Computed values

Q: What does r2SCAN give for a neutral Al self-interstitial (Al_i) in AlGa5Sb6 in Pm, #6 (24-atom supercell)?
A: The largest shift of a host atom is 2.613 Å.

Task: estimate the r2SCAN result for the neutral N interstitial (N_i) in Ag3Pt2Sc3 in P31m, #157 (24-atom supercell).
Answer: largest shift of a host atom 0.599 Å

Task: estimate the r2SCAN result for a neutral Ge self-interstitial (Ge_i) in Ge2Si in C2221, #20 (24-atom supercell).
Answer: largest shift of a host atom 2.342 Å

Task: estimate the r2SCAN result for the neutral H interstitial (H_i) in Al3PAs2 in I-4m2, #119 (30-atom supercell).
Answer: largest shift of a host atom 1.120 Å

Q: What does HSE06 give for a neutral Pd self-interstitial (Pd_i) in PdFr2Se2 in Immm, #71 (40-atom supercell)?
A: The largest shift of a host atom is 0.822 Å.

Q: What does r2SCAN give for a neutral Cr self-interstitial (Cr_i) in CrBiF6 in R-3, #148 (32-atom supercell)?
A: The largest shift of a host atom is 0.928 Å.

Task: estimate the r2SCAN result for a neutral O interstitial in SnGe6STe6 in Cm (42-atom cell).
Answer: largest shift of a host atom 0.991 Å

Q: What does PBEsol give for a neutral Ac self-interstitial (Ac_i) in CoIrAcO6 in P312, #149 (27-atom supercell)?
A: The largest shift of a host atom is 0.745 Å.